DFT results

1. RuCoNi2 (R-3m): optPBE-vdW density of states within about 0.2 eV of the Fermi level 1.368 states/eV per atom, mean Fermi velocity 2.832 10⁵ m/s, spin polarisation near the Fermi level -33.74 %, largest spin moment on one atom 1.633 μB